strained cells' levels (r2SCAN, without spin-orbit coupling) predicts that stannite Ag2Se4SiZn (temperature: 600, bands: hse06, carriers: holes, doping: 19) has a deformation potential constant for holes of 2.3 eV.